| Crystal | Space group | System | Functional | IP [eV] |
|---|---|---|---|---|
| CsBiSTe | R3m, #160 | (11-20)-oriented surface, slab thickness = 6.5 Å | sX-LDA | 5.09 |
| hafnium monosulfide (HfS) | I41md, #109 | (110)-oriented surface, slab thickness = 8.3 Å | HISS | 2.85 |